Simulation summary

Formula & System & Functional & Remark & log10 of the rate constant from the adsorbed state in s⁻¹ at 250 °C \\
\hline
amorphous Si3N4 surface with 4.3 NH2 nm⁻² and 4.3 NH nm⁻² & reaction N-H* + Ru(tmm)(CO)3 → N-Ru(CO)3(tmm·H)* (Ru(tmm)(CO)3 = tricarbonyl(trimethylenemethane)ruthenium) at a full inhibitor layer of butanoic acid (bound by nPrCOOH + NH2* → C4H7O2* + NH3; 4.3 per nm²), 1.16 nm² cell, gas at 10 Pa & transition-state theory on HSE06-D3(BJ)//r²SCAN+rVV10 & not checked against measurements; from a constrained structure, not a true saddle; its edge-sharing tetrahedra may be unusually reactive; one patch of a glass that a learned potential made; the slab has a lower form; the true top may be higher; with estimated vibrations & -13.0 \\
amorphous SiO2 with 4.1 OH per nm² & reaction O-H* + HfCp(NMe2)3 → O-Hf(C5H5)(NMe2)2* + HNMe2 (HfCp(NMe2)3 = (cyclopentadienyl)tris(dimethylamido)hafnium) at a full inhibitor layer of butyltrihydroxysilane (bound by Si(nBu)(OH)3 + H* → SiC4H11O2* + H2O; 2.8 per nm²), 1.45 nm² cell, gas at 10 Pa & transition-state theory on optB88-vdW//r²SCAN+rVV10 & not checked against measurements; an unconfirmed saddle; one patch of a glass that a learned potential made; the slab has a lower form; with estimated vibrations & -2.7 \\